With r2SCAN, we obtain for In4AlN5 (Imm2) (-1.2% uniaxial strain along [010]) an average volume per atom of 14 Å³ per atom.

Calculations on cubic Mg₃Ca (Fm3̄m) with r2SCAN yield an average volume per atom of 26 Å³ per atom.